{"compound": "Sb₂Se₂S", "space_group": "Pnma, no. 62", "method": "PBE0", "remark": "doubtful: it includes the strain energy of another functional's geometry", "energy of mixing from Sb2Se3 and Sb2S3 in the Pnma structure [meV/atom]": -5.659}